Calculated properties

DFT (r2SCAN) run on Au4InGa2 (R-3m), (10-11)-oriented surface, thickness t = 10.9 Å finished: DOS near EF (about ±0.2 eV) = 0.334 states/eV per atom
MS-B86bl run on Fe2RhAu (I4/mmm), (1 0 0)-oriented surface, thickness t = 7.6 Å finished: DOS near EF (about ±0.2 eV) = 0.811 states/eV per atom, electron spin polarization in an energy window around EF = -64.89 %, highest spin moment of any atom = 3.207 μ_B
DFT (PBEsol) run on Ir6NiGa5, (001)-oriented film, ~13 Å thick ({110} of the parent cubic lattice), outermost Ga replaced by In finished: DOS near EF (about ±0.2 eV) = 0.604 states/eV per atom, electron spin polarization in an energy window around EF = -4.18 %, highest spin moment of any atom = 0.361 μ_B
BLYP run on Y4Pd2Ag (R-3m), (10-11) surface, 12.6 Å film finished: DOS near EF (about ±0.2 eV) = 0.867 states/eV per atom
DFT (PBEsol) run on AuSn4, (001)-oriented film, thickness ≈ 10 Å, In substituted for the outermost Sn finished: DOS near EF (about ±0.2 eV) = 0.523 states/eV per atom
hybrid DFT (HSE06) run on AuCuSn2 (R-3), (11-20)-oriented surface, thickness t = 11.0 Å finished: DOS near EF (about ±0.2 eV) = 0.352 states/eV per atom
DFT (PBEsol) run on FePt2Ga (I4/mmm), (1 0 0)-oriented surface, thickness t = 7.8 Å finished: DOS near EF (about ±0.2 eV) = 0.841 states/eV per atom, highest spin moment of any atom = 3.144 μ_B
hybrid DFT (HSE06) run on HfPdSi (P-62m) finished: DOS near EF (about ±0.2 eV) = 0.277 states/eV per atom
DFT (PBEsol) run on Au2Al (Pnma), (0 0 1)-oriented surface, thickness t = 13.3 Å finished: DOS near EF (about ±0.2 eV) = 0.322 states/eV per atom
DFT (PBEsol) run on YNbSi (I4/mmm), (0 0 1)-oriented surface, thickness t = 15.5 Å finished: DOS near EF (about ±0.2 eV) = 0.851 states/eV per atom
DFT (r2SCAN) run on RuRh8, (100)-oriented film, slab thickness ca. 8 Å, Miller indices {110} referred to the underlying cubic lattice finished: DOS near EF (about ±0.2 eV) = 1.327 states/eV per atom
HISS run on RuPtNiAl3 (P4mm), (110) surface, 4.3 Å film finished: DOS near EF (about ±0.2 eV) = 0.476 states/eV per atom
DFT (r2SCAN) run on LaScNi2Ga2 (P-3m1), (10-10)-oriented surface, thickness t = 11.0 Å finished: DOS near EF (about ±0.2 eV) = 0.811 states/eV per atom
DFT (r2SCAN) run on BaMnFeP2, (100)-oriented film, thickness ≈ 8 Å, Co substituted for the outermost Mn finished: DOS near EF (about ±0.2 eV) = 0.388 states/eV per atom, electron spin polarization in an energy window around EF = 15.28 %, highest spin moment of any atom = 2.658 μ_B
hybrid DFT (HSE06) run on MnCuGa (P-62m) finished: DOS near EF (about ±0.2 eV) = 0.289 states/eV per atom, electron spin polarization in an energy window around EF = -25.18 %, highest spin moment of any atom = 4.199 μ_B
OFR2 run on PtZn3 (Pmmn), (100) surface, 4.4 Å film finished: DOS near EF (about ±0.2 eV) = 0.391 states/eV per atom
rev-vdW-DF2 run on Ir5Rh4 (Immm), (001) surface, 17.1 Å film finished: DOS near EF (about ±0.2 eV) = 1.145 states/eV per atom
DFT (PBEsol) run on AuSn2Sb (R-3m), (10-10) surface, 3.6 Å film finished: DOS near EF (about ±0.2 eV) = 0.408 states/eV per atom
DFT (r2SCAN) run on Co2Ni3Al2 (C2/m), (1 0 0)-oriented surface, thickness t = 7.5 Å finished: DOS near EF (about ±0.2 eV) = 0.594 states/eV per atom, electron spin polarization in an energy window around EF = -41.15 %, highest spin moment of any atom = 1.916 μ_B
r2SCAN+D3(BJ)+SOC run on YScGa (P4/nmm) finished: DOS near EF (about ±0.2 eV) = 1.144 states/eV per atom
SOGGA run on CaAuInGa (C2/m) finished: DOS near EF (about ±0.2 eV) = 0.318 states/eV per atom
DFT (r2SCAN) run on Co2NiSi3, (11-20)-oriented film, slab thickness ca. 8 Å, Miller indices {110} referred to the underlying cubic lattice finished: DOS near EF (about ±0.2 eV) = 0.638 states/eV per atom
DFT (PBEsol) run on BaCaFeN2 (C2/m), (0 1 0)-oriented surface, thickness t = 9.9 Å (remark: not the ground state) finished: DOS near EF (about ±0.2 eV) = 0.365 states/eV per atom, electron spin polarization in an energy window around EF = 53.76 %, highest spin moment of any atom = 1.379 μ_B
SOGGA run on MnCoZn2 (I4/mmm), (1 0 0)-oriented surface, thickness t = 5.5 Å finished: DOS near EF (about ±0.2 eV) = 0.588 states/eV per atom, electron spin polarization in an energy window around EF = -40.16 %, highest spin moment of any atom = 3.660 μ_B
DFT (PBEsol) run on WRu4Al3 (I4/mmm), (1 0 0)-oriented surface, thickness t = 8.5 Å finished: DOS near EF (about ±0.2 eV) = 0.646 states/eV per atom
hybrid DFT (HSE06) run on TaRu2Ge, (100)-oriented film, ca. 8 Å thick, in the ordered crystal's own setting finished: DOS near EF (about ±0.2 eV) = 0.625 states/eV per atom
MS1 run on MgYSc4 (P4/mmm), (1 1 0)-oriented surface, thickness t = 9.4 Å finished: DOS near EF (about ±0.2 eV) = 1.650 states/eV per atom
DFT (PBEsol) run on AlBiS2 (R-3m), (11-20)-oriented surface, thickness t = 8.7 Å finished: DOS near EF (about ±0.2 eV) = 0.222 states/eV per atom
DFT (r2SCAN) run on Zr2TaMoC4 (R3m), (11-20) surface, 6.4 Å film finished: DOS near EF (about ±0.2 eV) = 0.403 states/eV per atom
hybrid DFT (HSE06) run on Co3AlSi5 (C2/c), (1 1 0)-oriented surface, thickness t = 9.7 Å finished: DOS near EF (about ±0.2 eV) = 0.355 states/eV per atom
hybrid DFT (HSE06) run on Hf2NbC3 (P-3m1), (10-10) surface, 8.4 Å film (remark: doubtful: the average over energy may be far from the value at the Fermi level itself, and can even change the other way) finished: DOS near EF (about ±0.2 eV) = 0.199 states/eV per atom
r2SCAN-L run on Ta10Ge7 (P-31m), (10-10)-oriented surface, thickness t = 13.4 Å finished: DOS near EF (about ±0.2 eV) = 0.578 states/eV per atom